First-principles data

r²SCAN+rVV10 on rev-vdW-DF2 geometries run on ZrO2(-111) (monoclinic, clean surface), ordered monolayer of the carboxylic acid C12H25NO2 (R-COOH → RCOO* + H*, R = 11-aminoundecyl, H* on a surface anion), Γ = 4.51 molecules nm⁻², 2/cell (remark: not checked against measurements) finished: monolayer formation energy per molecule from the uncoated substrate and the vapor (negative values favorable) = -3.10 eV
r²SCAN on HSE06 geometries run on theta-aluminum(III) oxide, missing O atom paired with Ga incorporated on the Al sublattice (VO–GaAl), charge +1, spin 1/2, on the Al site with 4 O at a mean 1.77 Å and the O site with 3 Al at a mean 1.83 Å, about Cs symmetry, nucleus: Ga with 3 O at 1.83 to 1.87 Å, part of the defect and with the most spin (remark: this charge is never the stable one; the isotropic part lacks core polarization; in a test radical the isotropic part was over 25% off the all-electron value) finished: A_iso(⁶⁹Ga) = 2313 MHz, axial hyperfine coupling constant b of ⁶⁹Ga (with A∥ = a + 2b) = 86.7 MHz
DD-PBE0 on HSE06 geometries run on 4H-SiC in P63mc, Mg on Si's site next to vanadium (V, which isn't a vacancy) on Si's site, 4H polytype, charge -2, spin 1/2, on the quasi-cubic site of Si and the quasi-cubic site of Si, about C1 symmetry, nucleus: Si with 4 C at 1.86 to 1.89 Å, 3.07 Å from the atom with the most spin, mean of 2 alike (remark: the isotropic part lacks core polarization) finished: isotropic hyperfine interaction with the ²⁹Si nucleus = -35.3 MHz, axial component b of the ²⁹Si hyperfine tensor (A∥ = a + 2b) = -1.64 MHz
ωB97X-D3(BJ) run on reactant complex of the gas-phase protolysis Sc(Me-amd)Cp2 + HCl → Sc(Me-amd)CpCl + CpH, singlet; Me-amd: N,N'-dimethylacetamidinate finished: distance between the Sc and C atoms whose bond is broken in the reaction = 2.45 Å, Mayer bond order for the scandium–carbon bond that undergoes cleavage in the reaction = 1.87, distance between the H and Cl atoms whose bond is broken in the reaction = 1.36 Å, Mayer bond order for the hydrogen–chlorine bond that undergoes cleavage in the reaction = 0.83, Sc-Cl internuclear distance for the bond formed in going from reactants to products = 4.43 Å, Mayer bond order of the new Sc–Cl bond made by the reaction = 0.03